1. F on O's site in amorphous InGaZnO4, at an O site originally bonded to Ga at 1.84 Å, Zn at 1.96 Å, In at 2.19 Å: DD-PBE0 (remark: a learned potential made the glass; not checked against measurements; one site in one model) E_c − ε(1+/1-) -0.90 eV